{"formula": "Si(nPr)(OMe)3 adsorbed on bare Co(0001)", "case": "adsorbed without dissociation, 0.68/nm²", "xc": "r²SCAN+rVV10", "minimum O-Co distance between adsorbate O and surface Co [Å]": 2.16, "largest Si-O bond length change upon adsorption [Å]": 0.034, "largest C-O bond length change upon adsorption [Å]": 0.027}